Computed values

SCAN gives the point defect Hᵢ[0] in YLaH₂O₄ (Pm) (32-atom cell) a M_tot per cell of 1 Bohr magnetons and a largest atomic spin magnetic moment of 0.294 Bohr magnetons.

DFT (PBE) predicts that the point defect V_Zn[0] (site 3 of 3) in ordered Mg₀.₂₅Zn₀.₇₅O (Pm) (32-atom cell) has a M_tot per cell of 1.997 Bohr magnetons and a largest atomic spin magnetic moment of 0.254 Bohr magnetons.

DFT-LDA gives the point defect Al_Zn (site 1 of 2) in 4H-ZnS (P6₃mc) (1 in 16) (remark: doubtful) a M_tot per cell of 0.000 Bohr magnetons and a largest atomic spin magnetic moment of 0.000 Bohr magnetons.

HSE06 hybrid DFT gives the point defect Al_Mg in wurtzite MgTe (1 in 18) (remark: doubtful) a M_tot per cell of 1 Bohr magnetons.

r2SCAN+D3(BJ) predicts that a neutral C vacancy in ZnCdC2O6 (R-3) (40-atom cell) has a M_tot per cell of 4 Bohr magnetons and a largest atomic spin magnetic moment of 1.122 Bohr magnetons.

r2SCAN meta-GGA gives N substituting for O (next to 2 Ti) in HfTiO4 (Pmc21) (12.5% N) a M_tot per cell of 1 Bohr magnetons and a largest atomic spin magnetic moment of 0.565 Bohr magnetons.

rev-vdW-DF2 gives Si substituting for B (site 1 of 2) in BN (P-6m2) (1 in 18) a M_tot per cell of 1 Bohr magnetons and a largest atomic spin magnetic moment of 0.264 Bohr magnetons.

PBE+D3(BJ) predicts that the point defect V_Mo[0] (next to 3 Se and 3 Te) in ordered MoSe₁.₅Te₀.₅ (P3m1) (24-atom cell) (remark: doubtful: the moment doesn't fit the electron count, so bands are partly filled on this k-mesh) has a M_tot per cell of 0.732 Bohr magnetons and a largest atomic spin magnetic moment of 0.077 Bohr magnetons.

DFT-LDA gives the point defect Bi_Te[0] (site 1 of 6) in Bi₂ScSbTe₆ (Cm) (30-atom cell) (remark: doubtful) a M_tot per cell of 0.000 Bohr magnetons and a largest atomic spin magnetic moment of 0.000 Bohr magnetons.

PBE+D3(BJ) predicts that a neutral Se vacancy (site 5 of 7) in Mo4Se7Te (P3m1) (36-atom cell) (remark: doubtful) has a M_tot per cell of 0.123 Bohr magnetons and a largest atomic spin magnetic moment of 0.031 Bohr magnetons.

r2SCAN meta-GGA gives the point defect V_S[0] in MnS (R3̄m) (28-atom cell) a M_tot per cell of 0.000 Bohr magnetons and a largest atomic spin magnetic moment of 4.187 Bohr magnetons.

DFT (PBE) predicts that the point defect V_Al[0] (site 1 of 2) in Al₃GaIn₂P₆ (Cm) (36-atom cell) (remark: doubtful: the moment doesn't fit the electron count, so bands are partly filled on this k-mesh) has a M_tot per cell of 1.111 Bohr magnetons and a largest atomic spin magnetic moment of 0.237 Bohr magnetons.

r2SCAN meta-GGA gives the point defect Ag_Cd in Ga₂CdGeN₄ (I4̄) (under +1.5% of biaxial strain in the (001) plane, 1 in 4) (remark: doubtful) a M_tot per cell of 0.334 Bohr magnetons and a largest atomic spin magnetic moment of 0.077 Bohr magnetons.

DFT (PBE) gives the point defect V_Y[0] in YSeH (P6̄m2) (24-atom cell) (remark: doubtful: the moment doesn't fit the electron count, so bands are partly filled on this k-mesh) a M_tot per cell of 0.826 Bohr magnetons and a largest atomic spin magnetic moment of 0.053 Bohr magnetons.

DFT-LDA gives the point defect As_Te (next to 3 Cd and 1 Mg) in ordered Mg₀.₅Cd₀.₅Te (P3m1) (1 in 18) (remark: doubtful) a M_tot per cell of 0.395 Bohr magnetons and a largest atomic spin magnetic moment of 0.048 Bohr magnetons.

DFT (PBEsol) predicts that In substituting for Ge (next to 2 S and 1 Se) in a sheet of Ge2SSe (1 in 16) (remark: doubtful) has a M_tot per cell of 0.500 Bohr magnetons and a largest atomic spin magnetic moment of 0.086 Bohr magnetons.

revPBE gives the point defect V_Bi[0] (site 2 of 2) in TiBi₂MgO₆ (R3) (30-atom cell) a M_tot per cell of 0.996 Bohr magnetons and a largest atomic spin magnetic moment of 0.219 Bohr magnetons.

PBE+D3(BJ) gives the point defect Si_P in SbPO₄ (P2₁/m) (1 in 4) (remark: doubtful: the moment doesn't fit the electron count, so bands are partly filled on this k-mesh) a M_tot per cell of 0.629 Bohr magnetons and a largest atomic spin magnetic moment of 0.110 Bohr magnetons.

rVV10 predicts that the point defect Ge_Ga in calcite-type GaBO₃ (1 in 8) has a M_tot per cell of 0.997 Bohr magnetons and a largest atomic spin magnetic moment of 0.347 Bohr magnetons.

r2SCAN meta-GGA predicts that the point defect V_Mg[0] in perovskite MgKF₃ (Pm3̄m) (40-atom cell) has a M_tot per cell of 2 Bohr magnetons and a largest atomic spin magnetic moment of 0.230 Bohr magnetons.

DFT (PBE) predicts that Zr substituting for Sc (site 1 of 2) in Na2LiSc3S6 (P2/m) (1 in 6) (remark: doubtful) has a M_tot per cell of 0.176 Bohr magnetons and a largest atomic spin magnetic moment of 0.035 Bohr magnetons.

DFT (PBEsol) predicts that the point defect Ga_Zr in Zr₂La₂O₇ (Fd3̄m) (1 in 8) has a M_tot per cell of 0.978 Bohr magnetons and a largest atomic spin magnetic moment of 0.145 Bohr magnetons.

DFT (PBE) gives the point defect V_Sb[0] in FeSbO₄ (F222) (36-atom cell) a M_tot per cell of 1 Bohr magnetons and a largest atomic spin magnetic moment of 3.565 Bohr magnetons.

rVV10 predicts that I substituting for S (site 3 of 5) in Hf3ZrS5Se3 (Pm) (1 in 10) (remark: doubtful) has a M_tot per cell of 0.331 Bohr magnetons and a largest atomic spin magnetic moment of 0.066 Bohr magnetons.

vdW-DF2 predicts that the point defect V_Cl[0] (next to 1 Cd and 2 Mg) in a sheet of ordered Mg₀.₅Cd₀.₅Cl₂ (24-atom cell) (remark: doubtful) has a M_tot per cell of 0.000 Bohr magnetons and a largest atomic spin magnetic moment of 0.000 Bohr magnetons.

PBE0 gives S substituting for I in Mg2Br3I (P3m1) (25% S) (remark: doubtful: a missing or small moment may come from starting with too little spin, or none) a M_tot per cell of 0.000 Bohr magnetons and a largest atomic spin magnetic moment of 0.000 Bohr magnetons.

DFT (PBEsol) predicts that a neutral Pt vacancy in antifluorite K2PtCl6 (Fm-3m) (36-atom cell) has a M_tot per cell of 3.997 Bohr magnetons and a largest atomic spin magnetic moment of 0.420 Bohr magnetons.

r2SCAN meta-GGA gives the point defect Sb_S (next to 4 Cd) in ZnCd₂S₃ (P3m1) (1 in 12) (remark: doubtful: the moment doesn't fit the electron count, so bands are partly filled on this k-mesh) a M_tot per cell of 0.776 Bohr magnetons and a largest atomic spin magnetic moment of 0.216 Bohr magnetons.

DFT (PBEsol) gives the point defect F_O (site 4 of 4) in W₂GaCuO₈ (P2) (1 in 16) a M_tot per cell of 0.973 Bohr magnetons and a largest atomic spin magnetic moment of 0.265 Bohr magnetons.

DFT (PBEsol) predicts that the point defect Ag_Zn (site 1 of 2) in ordered Mg₀.₅Zn₀.₅Te (R3m) (1 in 8) (remark: doubtful) has a M_tot per cell of 0.478 Bohr magnetons and a largest atomic spin magnetic moment of 0.047 Bohr magnetons.

AM05 predicts that the point defect Co_Li (3-fold site) in MoZrLi₂O₆ (R3) (1 in 8) has a M_tot per cell of 2 Bohr magnetons and a largest atomic spin magnetic moment of 2.260 Bohr magnetons.

PBEsol+D3 gives the point defect Cu_In[0] (site 2 of 2) in In₂CuLiSe₄ (I4̄) (32-atom cell) (remark: doubtful) a M_tot per cell of 0.426 Bohr magnetons and a largest atomic spin magnetic moment of 0.064 Bohr magnetons.